First-principles data

At the LAK on r²SCAN geometries level, a Ga atom (bonded to 5 O; to 6 O without the defect; 2.49 Å from the defect) at an O vacancy holding one H (charge -1; as H on metal; the missing O was bonded to 1 In and 3 Ga; nearest metals Ga at 2.0 Å, Ga at 2.2 Å, Ga at 2.5 Å, In at 2.5 Å and In at 2.9 Å) in am-InGaZnO₄ (remark: such values missed their lab check; a learned potential made the glass; metals trap two of the electrons, and in HSE06 such forms are almost never as stable as charge +1) shows a ⁷¹Ga quadrupolar coupling constant C_Q of 18.5 MHz.
According to ωB97M-V with measured sublimation enthalpies, the reaction Ru(EtCp)2(g) + 28 O3(g) → Ru(s) + 14 CO2(g) + 9 H2(g) + 28 O2(g) (remark: this method missed its lab check) has a heat of reaction at 298 K (ΔH) of -109.87 eV.